Computed values

rVV10 predicts that NiC2N2SeS (space group Cm) has a formation energy per atom of 0.2 eV/atom.
MS0 predicts that Ta3Mo5 (space group P-4m2) has a density of states N(E) averaged over approximately E_F ± 0.2 eV of 0.522 states/eV per atom.
MACE-MPA-0 (machine-learned potential) gives Hf2Pt3Al (space group R-3m) a Voigt–Reuss–Hill shear modulus of 80.57 GPa, an aggregate Young's modulus Y (VRH) of 210.9 GPa, a c11 of 329.4 GPa, a c12 of 115.7 GPa, a c13 of 112.2 GPa and a c33 of 318.7 GPa.
rev-vdW-DF2 predicts that Ga5PAs4 (space group I-4m2) (remark: without LO-TO splitting) has a maximum zone-center phonon frequency (no LO-TO splitting) of 334 cm⁻¹.